{"compound": "P63mc BeO(10-10) on P63/mmc SrAgP(10-10)", "method": "r2SCAN+rVV10 with HSE06 band edges", "ΔE_v (BeO relative to SrAgP) [eV]": -5.19, "ΔE_c (BeO relative to SrAgP) [eV]": 3.46}
{"compound": "I-42d CuInSe2(101) on I-42d AgAlSe2(101)", "method": "r2SCAN+rVV10 with HSE06 band edges", "remark": "not checked against measurements", "ΔE_v (CuInSe2 relative to AgAlSe2) [eV]": 0.75, "ΔE_c (CuInSe2 relative to AgAlSe2) [eV]": -0.82}
{"compound": "largely disordered PtZr/amorphous ZrO2 interface, with 7 O/nm² at the interface", "method": "r²SCAN", "remark": "a learned potential made the glass", "Φ_m,vac (separated metal slab) [eV]": 4.082}
{"compound": "V3Pt/diamond(001) interface", "method": "r2SCAN with HSE06 band edges", "remark": "this method failed its lab check", "n-type SBH [eV]": 3.95, "p-type SBH [eV]": 1.34}
{"compound": "Pnma PtSi(011) on P42/mnm GeO2(100)", "method": "r2SCAN+rVV10", "remark": "this method failed a lab check: work of separation", "ideal work of separation (W_sep) [J m⁻²]": 1.22}
{"compound": "F-43m ZnS(100) on C2/c Bi2Ti4O11(100)", "method": "r2SCAN+rVV10 with HSE06 band edges", "ΔE_v (ZnS relative to Bi2Ti4O11) [eV]": 1.46, "ΔE_c (ZnS relative to Bi2Ti4O11) [eV]": 1.31}
{"compound": "Os(0001) on CuAl2-type Ta2Si(112)", "method": "r2SCAN+rVV10", "separation work [J m⁻²]": 5.22, "work of adhesion (capped at twice the metal surface energy) [J m⁻²]": 5.22, "contact angle [deg]": 64, "interface spacing [Å]": 1.97}
{"compound": "amorphous Al0.8Mg0.2O1.4 in contact with 4H-SiC", "method": "dielectric-dependent PBE0", "remark": "a learned potential made the glass", "calculated E_g,ins [eV]": 6.982}
{"compound": "AlInP2(100) [zincblende (110)]/Si(110) junction, fit 3", "method": "r2SCAN+rVV10", "remark": "not checked against measurements", "ΔE_v (AlInP2 relative to Si) [eV]": -0.53, "ΔE_c (AlInP2 relative to Si) [eV]": 0.53}
{"compound": "amorphous Si0.6Al0.4O1.54N0.17 in contact with GaN", "method": "dielectric-dependent PBE0", "remark": "a learned potential made the glass", "calculated E_g,ins [eV]": 7.857}
{"compound": "amorphous Y0.8Zr0.2O1.6 in contact with GaSb", "method": "r²SCAN", "remark": "a learned potential made the glass; this method failed its lab check", "gate insulator density ρ_ins [g cm⁻³]": 5.006, "electronic contribution to the insulator's dielectric constant": 3.880}
{"compound": "Ca2PI(0001)/La2Zr2O7(110) junction", "method": "r2SCAN+rVV10 with HSE06 band edges", "ΔE_v (Ca2PI relative to La2Zr2O7) [eV]": 0.99, "ΔE_c (Ca2PI relative to La2Zr2O7) [eV]": -2.23}
{"compound": "Ga_Si at the SiO2/Si(001) interface, interface model with a dimer", "system": "1.69×10¹⁴/cm²", "method": "HSE", "remark": "a nearly equal site gives another shift; includes band bending; an idealized interface; this method failed its lab check", "electron potential energy step due to the dopant, SiO2 side minus Si side [eV]": 0.40}
{"compound": "vertical ZrSe3/HfS2 heterostructure of monolayers", "method": "r2SCAN+rVV10 with HSE06 band edges", "remark": "this method failed a lab check: barrier for holes", "ΔE_v (HfS2 relative to ZrSe3) [eV]": -1.049}
{"compound": "LaPd3(111) on top of SrCaGe(100)", "method": "r2SCAN+rVV10 with HSE06 band edges", "remark": "this method failed a lab check: a barrier's change between two metals on one substrate", "n-type SBH [eV]": 0.55, "p-type SBH [eV]": 0.31}
{"compound": "RuO2(100)/YScO3(100)", "method": "r2SCAN+rVV10", "remark": "this method failed a lab check: work of separation", "ideal work of separation (W_sep) [J m⁻²]": 2.41}
{"compound": "AlGaAs2(112) [zincblende (110)]/Bi12GeO20(110) junction", "method": "r2SCAN+rVV10 with HSE06 band edges", "ΔE_v (AlGaAs2 relative to Bi12GeO20) [eV]": 1.47}
{"compound": "Mg_In substitutional defect at the interface between Au(001) and InP(001)", "system": "1.43×10¹⁴/cm²", "method": "r²SCAN", "remark": "the reference site may not be converged; a lone dopant may differ; an idealized interface; this method failed its lab check on Si and Ge", "energy of segregation to the interface from within InP [eV]": -0.75}
{"compound": "amorphous Ge0.9Be0.1O1.9 in contact with 4H-SiC", "method": "dielectric-dependent PBE0", "remark": "a learned potential made the glass", "calculated E_g,ins [eV]": 6.750}
{"compound": "P-4m2 Si3Ge(112) [diamond structure (110)] on Fm-3m BaF2(110)", "method": "r2SCAN+rVV10", "ideal work of separation (W_sep) [J m⁻²]": 0.50, "minimum atom–atom distance between film and substrate [Å]": 1.69, "interface dipole [eV]": 2.74}
{"compound": "Cr5B3(112)/YNbO4(22-1)", "method": "r2SCAN+rVV10", "minimum atom–atom distance between film and substrate [Å]": 1.91, "interface dipole [eV]": 0.68}
{"compound": "Bi/GaAs(001) interface", "method": "r²SCAN", "interface energy per unit area [J m⁻²]": 0.69}
{"compound": "YCuS2(100)/Ba2TiSi2O8(110) junction", "method": "r2SCAN+rVV10 with HSE06 band edges", "ΔE_v (YCuS2 relative to Ba2TiSi2O8) [eV]": 3.16, "ΔE_c (YCuS2 relative to Ba2TiSi2O8) [eV]": -0.05}
{"compound": "triclinic HfZrO4(110) [baddeleyite (110)]/LiNbO3(11-20)", "method": "r2SCAN+rVV10", "ideal work of separation (W_sep) [J m⁻²]": 2.08, "minimum atom–atom distance between film and substrate [Å]": 2.01, "interface dipole [eV]": -0.70}